Q: What does r²SCAN+rVV10 give for FrFe2S3 (space group Cmcm)?
A: The m*_DOS (electrons) is 14 m₀, the 300 K effective density of conduction-band states NC is 1.2e+21 cm^-3, the energy of the next same-spin conduction band above the lowest conduction band is 0.00 eV, the mh is 7.9 m₀, the valence-band density-of-states effective mass is 7.0 m₀ and the valence band effective density of states Nv at 300 K is 4.6e+20 cm^-3.

Q: What does r2SCAN give for Bi6Ti3TeO18 (space group P1)?
A: The m*_DOS (electrons) is 1.8 m₀, the 300 K effective density of conduction-band states NC is 5.8e+19 cm^-3, the splitting between the lowest and second-lowest conduction bands is 0.79 eV, the mh is 6.3 m₀, the valence-band density-of-states effective mass is 12 m₀ and the valence band effective density of states Nv at 300 K is 9.9e+20 cm^-3.

Q: What does r2SCAN give for BaCu2Se2 (space group P-3m1)?
A: The m*_DOS (electrons) is 0.16 m₀, the 300 K effective density of conduction-band states NC is 1.6e+18 cm^-3, the splitting between the lowest and second-lowest conduction bands is 0.65 eV, the mh is 0.61 m₀, the valence-band density-of-states effective mass is 1.2 m₀ and the valence band effective density of states Nv at 300 K is 3.1e+19 cm^-3.

Task: estimate the r²SCAN+U result for Sc4V2O9 (space group P-3c1).
Answer: m*_DOS (electrons) 6.6 m₀, 300 K effective density of conduction-band states NC 4.3e+20 cm^-3, energy of the next same-spin conduction band above the lowest conduction band 0.00 eV, mh 38 m₀, valence-band density-of-states effective mass 17 m₀ and valence band effective density of states Nv at 300 K 1.7e+21 cm^-3